* TaIrSi2 [Pmn21], -3% biaxial strain in the (001) plane: PET-OMat-S (machine-learned potential) volume 14.1 Å³/atom
* K$_{2}$NaCl$_{3}$ [P$\bar{3}$m1, #164]: r²SCAN+D3(BJ) volume 27.0 Å³/atom